Computed values

| crystal | theory | remark | result |
|---|---|---|---|
| lone Nb adatom on a single pseudomorphic Nb layer supported on Mo(110) | transition-state theory on PBEsol with r²SCAN+rVV10's prefactor | not checked against measurements; the added element's arrangement is assumed | rate per path of hopping in the easiest direction (25 °C) 1.5e+08 s⁻¹; rate per path of hopping in the easiest direction (100 °C) 9.7e+08 s⁻¹; rate per path of hopping in the easiest direction (250 °C) 8.5e+09 s⁻¹; rate per path of hopping in the easiest direction (400 °C) 2.8e+10 s⁻¹ |
| lone cobalt adatom on a pseudomorphic Al monolayer film on Ru(0001) | transition-state theory on RPBE with r²SCAN+rVV10's prefactor | not checked against measurements; functionals disagree on its spin; the added element's arrangement is assumed | rate per path of hopping in the easiest direction (25 °C) 2e+09 s⁻¹; rate per path of hopping in the easiest direction (100 °C) 9.2e+09 s⁻¹; rate per path of hopping in the easiest direction (250 °C) 5.3e+10 s⁻¹; rate per path of hopping in the easiest direction (400 °C) 1.4e+11 s⁻¹ |
| lone Nb adatom on a single pseudomorphic Nb layer supported on W(110) | transition-state theory on PBEsol with r²SCAN+rVV10's prefactor | not checked against measurements; the added element's arrangement is assumed | rate per path of hopping in the easiest direction (25 °C) 4e+07 s⁻¹; rate per path of hopping in the easiest direction (100 °C) 3.5e+08 s⁻¹; rate per path of hopping in the easiest direction (250 °C) 4.1e+09 s⁻¹; rate per path of hopping in the easiest direction (400 °C) 1.6e+10 s⁻¹ |
| one Ru adatom on strained Co(0001) (εxx = εyy = +3%) | transition-state theory on RPBE | not checked against measurements | rate per path of hopping in the easiest direction (25 °C) 2e+10 s⁻¹; rate per path of hopping in the easiest direction (100 °C) 5e+10 s⁻¹ |